Calculated properties

ThP2O7 (#148) by r2SCAN meta-GGA → electronic dielectric permittivity εel (r2SCAN meta-GGA) 2.38
Ra2BaPoO6 (#225) by r2SCAN meta-GGA → electronic dielectric permittivity εel (r2SCAN meta-GGA) 4.10
Li13Sb3Te2 (#12) by r2SCAN meta-GGA → electronic dielectric permittivity εel (r2SCAN meta-GGA) 6.91
rock-salt AgCl (Fm-3m) by r2SCAN meta-GGA → electronic dielectric permittivity εel (r2SCAN meta-GGA) 4.52 [experiment: electronic permittivity 4 (square of refractive index)]
BaSrPI (R-3m) by r2SCAN meta-GGA → electronic dielectric permittivity εel (r2SCAN meta-GGA) 5.17
K2NiF4-type Ba2ZrS4 by r2SCAN meta-GGA → electronic dielectric permittivity εel (r2SCAN meta-GGA) 6.38
Rb3CuC4 (#166) by r2SCAN meta-GGA → electronic dielectric permittivity εel (r2SCAN meta-GGA) 2.86
ordered Hf0.5Zr0.5O2 (#6) by r2SCAN meta-GGA → electronic dielectric permittivity εel (r2SCAN meta-GGA) 4.86
Ba2HfSnO6 (#225) by r2SCAN meta-GGA → electronic dielectric permittivity εel (r2SCAN meta-GGA) 4.19
V2O5 (Cmcm) by r2SCAN meta-GGA → electronic dielectric permittivity εel (r2SCAN meta-GGA) 5.54 [experiment: V2O5 (Pmmn): electronic permittivity 4]
CuScS2 (Pnma) by r2SCAN meta-GGA → electronic dielectric permittivity εel (r2SCAN meta-GGA) 8.90
KAlICl3 (#19) by r2SCAN meta-GGA → electronic dielectric permittivity εel (r2SCAN meta-GGA) 2.57
Cs2Pt3Se4 (#166) by r2SCAN meta-GGA → electronic dielectric permittivity εel (r2SCAN meta-GGA) 5.84
K2As (#166) by r2SCAN meta-GGA → electronic dielectric permittivity εel (r2SCAN meta-GGA) 6.52
Ba2SrCl6 (#71) by r2SCAN meta-GGA → electronic dielectric permittivity εel (r2SCAN meta-GGA) 2.80
NaBe(CO3)(OH) (#4) by r2SCAN meta-GGA → electronic dielectric permittivity εel (r2SCAN meta-GGA) 2.37